The reaction [C6H6N]* + HfCpCl3 → Cl* + [C6H6N]Hf(C5H5)Cl2 (HfCpCl3 = trichloro(cyclopentadienyl)hafnium) at a full inhibitor layer of aniline (bound by aniline + OH* → C6H6N* + H2O; 4.2 per nm²), less one molecule per cell, on amorphous HfO2 with 6.7 OH per nm² (1.19 nm² cell, gas at 10 Pa) was studied in transition-state theory on r²SCAN+rVV10 (remark: not checked against measurements; from a constrained structure, not a true saddle; one patch of a glass that a learned potential made; with estimated vibrations), where its Ea(from adsorbed state, 250 °C) in the Arrhenius rate law equals 0.83 eV, its log10 of the pre-exponential factor for the reaction from the adsorbed state in s⁻¹ at 250 °C equals 12.0, its log10 of the surface reaction rate constant relative to the adsorbed state, k in s⁻¹, T = 250 °C equals 4.0 and its log10 of the reaction probability at 250 °C equals -7.3.